Simulation summary

GGA-PBEsol run on Nb2MoIr in Fm-3m finished: calculated bandgap = 0.00 eV